Computed values

Formula	Space group	Functional	Remark	net spin moment [μ_B/atom]
AlMo(BO3)2	R-3	HSE06	-	0.0
ZnB2Se4	I-4	PBEsol	-	0.0
HoCoSi	Pnma	PBEsol	4f moments left out	0.0
La2BiTe3	P-4m2	r2SCAN+rVV10	-	0.0
LiCu2VS4	P-42m	HSE06	-	0.0
Tl2SrPbSi2Te6	P-31c	r2SCAN+rVV10	-	0.0
KCaVO4	Cc	HSE06	-	0.0
NaAgAl3Si	P4/nmm	r2SCAN	-	0.0
ZrNbTe	P4/nmm	r2SCAN+D4	-	0.0
Sm2LuSi6N11	P4bm	r2SCAN	4f moments left out	0.0
RbNaAl2Bi2Sb6	Pmn21	r2SCAN+rVV10	-	0.0
Mo4Ga3Al17	C2	PBEsol	-	0.0
Mo2SiS6	P-3m1	r2SCAN+rVV10	-	0.0
Ti4ON4	I4/m	PBEsol	-	0.0
TaMn	Pm-3m	PBEsol	-	0.0
CsInSb4	Pnma	r2SCAN+rVV10	-	0.0